r2SCAN gives orthorhombic barium indate (+2% biaxial strain in the (001) plane) a lowest optical phonon at the zone centre (negative if imaginary) of 79.23 cm⁻¹.
evGW0@PBEsol gives tetragonal Sr4SnTe5 [I4/mmm] (-0.75% uniaxial strain along [001]) a calculated smallest direct gap of 1.281 eV.